Simulation summary

barium metavanadate (BaV2O6) in No. 162 by r2SCAN → ΔE(VB1–VB2) 0.42 eV
Na3Ho2ScTe6 in No. 12 by r²SCAN+rVV10 → ΔE(VB1–VB2) 0.00 eV
Ba2AsAt in No. 166 by r²SCAN+rVV10 → ΔE(VB1–VB2) 0.00 eV
La2PdSe3 in No. 62 by r²SCAN+rVV10 → ΔE(VB1–VB2) 0.00 eV
C9H13NO4 in Cc by r²SCAN+rVV10 → ΔE(VB1–VB2) 0.00 eV
Ba4OBr6 in P63mc by r²SCAN+rVV10 → ΔE(VB1–VB2) 0.00 eV
Ag3NbSe2S2 in Cmm2 by r²SCAN+rVV10 → ΔE(VB1–VB2) 0.00 eV
Tl2Cu2Zr3S8 in C2/m by r2SCAN → ΔE(VB1–VB2) 0.11 eV
K2ZrS4 in No. 61 by r²SCAN+rVV10 → ΔE(VB1–VB2) 0.00 eV
LiHgI in No. 63 by r²SCAN+rVV10 → ΔE(VB1–VB2) 1.19 eV
GaSiTe3 in No. 162 by r²SCAN+rVV10 → ΔE(VB1–VB2) 0.00 eV
Er2B2O5Cl2 in No. 55 by r2SCAN → ΔE(VB1–VB2) 0.00 eV
Sm2ThS5 in No. 62 by r2SCAN → ΔE(VB1–VB2) 0.00 eV
Rb2W3O9(TeO3) in No. 159 by r2SCAN → ΔE(VB1–VB2) 0.00 eV
Ba2SrSc2O6 in No. 139 by r2SCAN → ΔE(VB1–VB2) 0.12 eV
CdZrBr6 in P-31c by r²SCAN+rVV10 → ΔE(VB1–VB2) 0.00 eV
CsZn2(BO3)Cl2 in No. 155 by r2SCAN → ΔE(VB1–VB2) 0.37 eV
Sr3CoScO6 in No. 167 by r²SCAN+U → ΔE(VB1–VB2) 0.16 eV
potassium ethanedioate (K2C2O4) in No. 55 by r2SCAN → ΔE(VB1–VB2) 0.11 eV
Ge(TeO3)2 in No. 14 by r2SCAN → ΔE(VB1–VB2) 0.00 eV
C17H14O in No. 2 by r²SCAN+rVV10 → ΔE(VB1–VB2) 0.22 eV
C13H13BrF3NO5 in No. 2 by r²SCAN+rVV10 → ΔE(VB1–VB2) 0.19 eV
RbBiMgTe3 in No. 11 by r²SCAN+rVV10 → ΔE(VB1–VB2) 0.19 eV
RbPbTmBr6 in No. 149 by r²SCAN+rVV10 → ΔE(VB1–VB2) 0.44 eV